Simulation summary

When scission of surface-bound CCHCCCHCHCC into surface-bound CCCHCHCC and CHC on Rh(100) is calculated with harmonic transition-state theory on RPBE//rev-vdW-DF2 (remark: the barrier may be too low, as DFT didn't follow the whole path), the log10 of the forward rate constant in s⁻¹ (200 °C) is 2.8, the log10 of the forward rate constant in s⁻¹ (300 °C) is 4.7, the log10 of the forward rate constant in s⁻¹ (400 °C) is 6.0 and the log10 of the backward rate constant in s⁻¹ (300 °C, per site at unit coverages) is 1.7.
We ran harmonic transition-state theory on rev-vdW-DF2 on the reaction RuO(dmpd)* → RuO* + dmpd* on Ru(0001) (dmpd: 2,4-dimethylpentadienyl) (remark: this method missed its lab check on barriers; close to its periodic image, so may depend on the cell's size; the barrier may be far too high, as the path may not begin at the reactant's lowest pose; the saddle is mainly another motion than the bond's breaking) and found that its log10 of the forward rate constant in s⁻¹ (200 °C) is 3.7, its log10 of the forward rate constant in s⁻¹ (300 °C) is 5.3, its log10 of the forward rate constant in s⁻¹ (400 °C) is 6.4 and its log10 of the backward rate constant in s⁻¹ (300 °C, per site at unit coverages) is 3.9.
When the dissociation of adsorbed CH3CH(CH3)OH into adsorbed CH3CH(CH2)OH and H on Mo(110) at an EtCp precoverage of 2.3 nm⁻² (1.75 nm² cell) is calculated with harmonic transition-state theory on r2SCAN+rVV10//rev-vdW-DF2 (remark: the same calculation in rev-vdW-DF2 missed its lab check on clean surfaces' barriers; may be too fast, as any rise to the separated fragments isn't counted), the log10 of the forward rate constant in s⁻¹ (200 °C) is 3.2, the log10 of the forward rate constant in s⁻¹ (300 °C) is 4.8, the log10 of the forward rate constant in s⁻¹ (400 °C) is 5.9 and the log10 of the reaction probability per collision from the gas (300 °C, if the layer doesn't block it) is -6.3.
When the reaction Ir(cod)* + O* → Ir(cyclo[CH2CH2CHCHCH2CHCHCH])* + OH* on Ir(100) (cod: 1,5-cyclooctadiene) is calculated with harmonic transition-state theory on optB88-vdW//rev-vdW-DF2 (remark: the same calculation in rev-vdW-DF2 missed its lab check on barriers), the log10 of the forward rate constant in s⁻¹ (200 °C, per site at unit coverages) is 2.6, the log10 of the forward rate constant in s⁻¹ (300 °C, per site at unit coverages) is 4.4, the log10 of the forward rate constant in s⁻¹ (400 °C, per site at unit coverages) is 5.7 and the log10 of the backward rate constant in s⁻¹ (300 °C, per site at unit coverages) is 4.1.